{"formula": "RbKTl₂Br₂Cl₂", "sg": "P2/m", "xc": "r²SCAN+SOC", "remark": "doubtful", "hole effective mass (harmonic mean over directions) [m₀]": 1.232}
{"formula": "SrCa₂As₂", "sg": "P3̄m1", "xc": "r2SCAN", "hole effective mass (harmonic mean over directions) [m₀]": 0.608}
{"formula": "KAg₂Cl₃", "sg": "Immm", "xc": "LDA", "hole effective mass (harmonic mean over directions) [m₀]": 0.933}
{"formula": "MgLi₂SiSe₄", "sg": "I4̄2m", "xc": "HISS+SOC", "remark": "doubtful", "hole effective mass (harmonic mean over directions) [m₀]": 1.103}
{"formula": "CaBeSi", "sg": "F4̄3m", "xc": "TASK", "hole effective mass (harmonic mean over directions) [m₀]": 0.480}
{"formula": "AlIn₃Si₂S₂", "sg": "C2", "xc": "mBEEF", "hole effective mass (harmonic mean over directions) [m₀]": 0.338, "mixing energy relative to Al₂SiS and In₂SiS in the I4̄2d structure [meV atom⁻¹]": -8.032}
{"formula": "ScAsS₂", "sg": "P1", "xc": "rev-vdW-DF2", "hole effective mass (harmonic mean over directions) [m₀]": 0.911}
{"formula": "LuScIn₂N₄", "sg": "R3̄m", "xc": "PBEsol", "hole effective mass (harmonic mean over directions) [m₀]": 0.395, "Voigt–Reuss–Hill shear modulus [GPa]": 103.2, "VRH Young's modulus [GPa]": 261.9, "stiffness matrix element C11 [GPa]": 367.5, "stiffness matrix element C12 [GPa]": 113.3}